Simulation summary

orthorhombic MnFe₆Ni (space group Pmm2); MEAM (force field); G_VRH: 72.58 GPa; VRH Young's modulus: 190.4 GPa; ν_VRH: 0.311; polycrystalline longitudinal elastic wave velocity vl: 5.787 km/s; polycrystalline transverse sound velocity: 3.028 km/s; Debye characteristic temperature from elastic data: 443.4 K
orthorhombic In₄AlP₄Sb (space group Imm2); MACE-MPA-0 (machine-learned potential); G_VRH: 26.13 GPa; VRH Young's modulus: 69.18 GPa; ν_VRH: 0.324; theoretical Vickers hardness (Hv, empirical model): 3.946 GPa; polycrystalline longitudinal elastic wave velocity vl: 4.714 km/s; polycrystalline transverse sound velocity: 2.406 km/s
MgZr2Pt9 (space group P4/mmm); EAM (force field); G_VRH: 16.60 GPa; VRH Young's modulus: 47.73 GPa; elastic stiffness c11: 145.7 GPa; elastic stiffness c12: 125.1 GPa; elastic stiffness c13: 163.2 GPa; elastic stiffness c33: 211.2 GPa
trigonal MgCePt₂P₂ (space group P3̄m1); PET-OMat-S (machine-learned potential); G_VRH: 26.58 GPa; VRH Young's modulus: 73.48 GPa; elastic stiffness c11: 211.1 GPa; elastic stiffness c12: 125.1 GPa; elastic stiffness c13: 68.42 GPa; elastic stiffness c33: 99.25 GPa
tetragonal MgSc₂Rh (space group P4/mmm); HSE12s; G_VRH: 32.84 GPa; VRH Young's modulus: 86.02 GPa; elastic stiffness c11: 127.5 GPa; elastic stiffness c12: 71.53 GPa; elastic stiffness c13: 63.22 GPa; elastic stiffness c33: 72.03 GPa
KOsAlH6 (space group P312); PBEsol; G_VRH: 20.37 GPa; VRH Young's modulus: 53.67 GPa; elastic stiffness c11: 130.9 GPa; elastic stiffness c12: 53.49 GPa; elastic stiffness c13: 13.78 GPa
rhombohedral AcOH (space group R3̄m); r2SCAN; G_VRH: 42.07 GPa; VRH Young's modulus: 107.2 GPa; elastic stiffness c11: 153.8 GPa; elastic stiffness c12: 63.16 GPa; elastic stiffness c13: 41.63 GPa
trigonal GaAlPSb (space group P3m1); PET-OMAD-S (machine-learned potential); G_VRH: 29.83 GPa; VRH Young's modulus: 76.82 GPa; elastic stiffness c11: 97.64 GPa; elastic stiffness c12: 43.69 GPa; elastic stiffness c13: 32.32 GPa; elastic stiffness c33: 132.3 GPa
Sc6Zn5Al (space group Cmmm); PET-MAD-S 1.6 (machine-learned potential); G_VRH: 44.00 GPa; VRH Young's modulus: 109.8 GPa; ν_VRH: 0.247; polycrystalline longitudinal elastic wave velocity vl: 5.333 km/s; polycrystalline transverse sound velocity: 3.091 km/s; Debye characteristic temperature from elastic data: 384.5 K
tetragonal LiMg₂AlSe₄ (space group I4̄); PBEsol; G_VRH: 16.28 GPa; VRH Young's modulus: 43.47 GPa; elastic stiffness c11: 57.35 GPa; elastic stiffness c12: 38.55 GPa; elastic stiffness c13: 36.77 GPa
cubic VMnFeAl (space group F4̄3m); MACE-MPA-0 (machine-learned potential); G_VRH: 96.31 GPa; VRH Young's modulus: 246.9 GPa; elastic stiffness c11: 295.0 GPa; elastic stiffness c12: 135.2 GPa; elastic stiffness c44: 109.1 GPa; ν_VRH: 0.282
C4H12Cl2CuN20 (space group P4nc); rVV10; G_VRH: 9.79 GPa; VRH Young's modulus: 25.70 GPa; elastic stiffness c11: 35.49 GPa; elastic stiffness c12: 25.27 GPa; elastic stiffness c13: 14.11 GPa; elastic stiffness c33: 31.09 GPa
rhombohedral TlVF₆ (space group R3̄), using the TlCrF₆ cell parameters; PBEsol; G_VRH: 13.50 GPa; VRH Young's modulus: 36.62 GPa; elastic stiffness c11: 72.05 GPa; elastic stiffness c12: 34.01 GPa; elastic stiffness c13: 25.59 GPa
rhombohedral InGeSb (space group R3m); PET-OMat-S (machine-learned potential); G_VRH: 11.31 GPa; VRH Young's modulus: 29.52 GPa; elastic stiffness c11: 46.53 GPa; elastic stiffness c12: 19.87 GPa; elastic stiffness c13: 16.16 GPa; elastic stiffness c33: 33.48 GPa
cubic Sr₂TiNbO₆ (space group Fm3̄m); PET-OMat-S (machine-learned potential); G_VRH: 88.58 GPa; VRH Young's modulus: 225.7 GPa; elastic stiffness c11: 316.1 GPa; elastic stiffness c12: 91.18 GPa; elastic stiffness c44: 75.46 GPa; ν_VRH: 0.274
tetragonal HfCr₄Zn₃ (space group P4/mmm); PET-OMat-S (machine-learned potential) (remark: not the ground state); G_VRH: 53.55 GPa; VRH Young's modulus: 135.9 GPa; elastic stiffness c11: 139.1 GPa; elastic stiffness c12: 83.16 GPa; elastic stiffness c13: 74.71 GPa; elastic stiffness c33: 140.2 GPa
tetragonal In₈As₇Sb (space group P4̄m2); PET-OMAD-S (machine-learned potential); G_VRH: 24.50 GPa; VRH Young's modulus: 63.31 GPa; elastic stiffness c11: 88.66 GPa; elastic stiffness c12: 23.12 GPa; elastic stiffness c13: 40.22 GPa; elastic stiffness c33: 71.77 GPa
cubic Cs₂LiBiCl₆ (space group Fm3̄m); vdW-DF-cx; G_VRH: 13.58 GPa; VRH Young's modulus: 34.10 GPa; elastic stiffness c11: 43.97 GPa; elastic stiffness c12: 12.83 GPa; elastic stiffness c44: 12.40 GPa
rhombohedral IrCo₂Ni₂Al₅ (space group R3m); PET-OMat-S (machine-learned potential); G_VRH: 57.64 GPa; VRH Young's modulus: 155.4 GPa; elastic stiffness c11: 295.1 GPa; elastic stiffness c12: 122.1 GPa; elastic stiffness c13: 91.05 GPa; elastic stiffness c33: 333.5 GPa
monoclinic Cu₂HgSnSSe₃ (space group Cm); PET-OMat-S+D3(BJ) (machine-learned potential); G_VRH: 18.70 GPa; VRH Young's modulus: 50.96 GPa; ν_VRH: 0.363; polycrystalline longitudinal elastic wave velocity vl: 3.709 km/s; polycrystalline transverse sound velocity: 1.720 km/s; Debye characteristic temperature from elastic data: 201.4 K
La2Ru3CoGa4 (space group P-4m2); PET-OMat-S (machine-learned potential); G_VRH: 26.76 GPa; VRH Young's modulus: 73.62 GPa; elastic stiffness c11: 128.2 GPa; elastic stiffness c12: 86.39 GPa; elastic stiffness c13: 80.33 GPa; elastic stiffness c33: 135.8 GPa
tetragonal Ba₅Sr₃Ca₂Zn₂ (space group I4mm), I4mm ordering, 53% unlike pairs; PET-OMat-S (machine-learned potential); G_VRH: 7.33 GPa; VRH Young's modulus: 18.34 GPa; configurational energy (Imm2 ordering taken as zero): 4.217 meV/atom; ν_VRH: 0.250; polycrystalline longitudinal elastic wave velocity vl: 2.559 km/s; polycrystalline transverse sound velocity: 1.477 km/s
tetragonal Ti₄PtAl₅ (space group P4/mmm); PET-OMat-S (machine-learned potential); G_VRH: 63.99 GPa; VRH Young's modulus: 162.7 GPa; elastic stiffness c11: 191.2 GPa; elastic stiffness c12: 69.08 GPa; elastic stiffness c13: 98.12 GPa; elastic stiffness c33: 153.1 GPa
CrRhAu (space group P4/nmm); MACE-MPA-0 (machine-learned potential) (remark: not the ground state); G_VRH: 50.33 GPa; VRH Young's modulus: 135.4 GPa; elastic stiffness c11: 224.6 GPa; elastic stiffness c12: 81.77 GPa; elastic stiffness c13: 123.0 GPa; elastic stiffness c33: 211.9 GPa